{"compound": "tetragonal NbW8Bi", "space_group": "P4/nmm", "method": "a learned potential, on a structure that the potential relaxed and DFT didn't", "V_MLIP (MLIP-relaxed geometry, not DFT-relaxed) [Å^3/atom]": 17.45, "MLIP formation energy (MLIP-relaxed structure, no DFT relaxation) [eV/atom]": 0.030, "ML-potential decomposition energy (negative if stable, structure relaxed by the potential and not by DFT) [meV per atom]": 57}
{"compound": "rhombohedral Ti3B5C", "space_group": "R32", "method": "a learned potential, on a structure that the potential relaxed and DFT didn't", "V_MLIP (MLIP-relaxed geometry, not DFT-relaxed) [Å^3/atom]": 8.25, "MLIP formation energy (MLIP-relaxed structure, no DFT relaxation) [eV/atom]": -0.885, "ML-potential decomposition energy (negative if stable, structure relaxed by the potential and not by DFT) [meV per atom]": 91}